Task: estimate the PET-OMAD-S (machine-learned potential) result for monoclinic CuAgGaAlTe$_{4}$ (space group C2).
Answer: mixing energy relative to Cu$_{2}$GaAlTe$_{4}$ and Ag$_{2}$GaAlTe$_{4}$ in the I-42m structure 1.986 meV atom⁻¹